Formula  Symmetry  Functional  Thin-film extinction coefficient (k) at λ = 365 nm  Film n at 365 nm
inverse perovskite Tm3InN  -  r²SCAN, with independent particles  2.51  2.07
trirutile MgTa2O6  -  r²SCAN with the gap of HSE06, with independent particles  0.00  2.26
Ta5GeSi2  I4/mcm, #140  r²SCAN, with independent particles  2.29  2.91
Ta3VSe6  P6322, #182  r²SCAN+rVV10, with independent particles  1.42  3.30
Pt2ZrSn  Fm-3m, #225  r²SCAN, with independent particles  2.15  3.11
ReSi  P213  r²SCAN, with independent particles  1.89  3.46
NpIn3  Pm-3m  r²SCAN, with independent particles  2.72  1.71
Ni3Si  Pm-3n, #223  r²SCAN, with independent particles  2.20  1.99
Y2IrSn2  C2/m  r²SCAN, with independent particles  2.19  2.55
HfAu  P4/mmm  r²SCAN, with independent particles  1.46  2.40
AcHf2N3  Immm  r²SCAN, with independent particles  1.13  2.27
Sc2Mg3Ag3  R3m  r²SCAN, with independent particles  2.00  1.91
YZr3N4  Pm-3m  r²SCAN, with independent particles  0.56  1.82
Hg3Se2S  Cc, #9  r²SCAN+rVV10, with independent particles  1.23  2.35
Co3PtTe8  C2/m  r²SCAN+rVV10, with independent particles  2.45  2.17
moncheite (PtTe2)  -  r²SCAN+D4, with independent particles  2.61  1.50